Simulation summary

Ag2In4Sn (I4mm), +0.8% biaxial strain in the (100) plane | GGA-PBE | N(E) within ~0.2 eV of E$_F$: 0.431 states/eV per atom
L12 Pt3Zn (Pm-3m) | r²SCAN | N(E) within ~0.2 eV of E$_F$: 0.835 states/eV per atom | avg. Fermi velocity v$_F$: 4.629 10⁵ m/s | Hill shear modulus: 75.17 GPa | E$_{VRH}$: 203.8 GPa | C11: 300.4 GPa | C12: 202.6 GPa
Mo$_3$W$_2$ (Fmmm) | r²SCAN | N(E) within ~0.2 eV of E$_F$: 0.497 states/eV per atom
AuCu$_2$Sb (F$\bar{4}$3m) | DFT-LDA | N(E) within ~0.2 eV of E$_F$: 0.433 states/eV per atom | avg. Fermi velocity v$_F$: 5.494 10⁵ m/s